Calculated properties

[HSE] an O vacancy with added H near the interface of HfO2/SiO2 on Si0.75Ge0.25(001) strained to Si, 0.1 Å into the amorphous SiO2 from interface 1, the upper (001) face of Si0.75Ge0.25 against SiO2 (remark: one site in one model): net spin magnetic moment in charge state 0 = 1 μ_B, d_min of the H atom (bond to Si, q = 0) = 1.497 Å, intrinsic atomic orbital (IAO) partial charge of H in charge state 0 = -0.15 e, maximum on-site spin moment from Hirshfeld partitioning, on Si, charge state 0 = 0.48 μ_B
[HSE] near-interfacial (V_O + 2 H) defect in the a-Al₂O₃/bixbyite In₂O₃(001) heterostructure, at a depth of 0.1 Å in amorphous Al₂O₃ from interface 1 (remark: one site in one model; the passivant doesn't stay bonded at the defect; its depth differs with its charge): net spin magnetic moment in charge state +2 = 0.00 μ_B
[HSE] interstitial hydrogen near the interface between HfO₂ and Si(001), 7.9 Å into the Si from interface 2, the lower (001) face of Si against HfO2, bonded to 2 Si at charge +1, bonded to 1 Si at charge -1 (remark: one site in one model): net spin magnetic moment in charge state 0 = 1 μ_B, d_min of the H atom (bond to Si, q = 0) = 1.609 Å, intrinsic atomic orbital (IAO) partial charge of H in charge state 0 = -0.11 e, maximum on-site spin moment from Hirshfeld partitioning, on Si, charge state 0 = 0.20 μ_B
[HSE] V_Si near the Si₄O₅N₂/Si(001) interface, 0.6 Å into the Si from interface 2, at a site bonded to 2 O + 2 Si (remark: one site in one model): net spin magnetic moment in charge state 0 = 0.00 μ_B, shortest O–Si separation across the vacancy, charge state 0 = 1.70 Å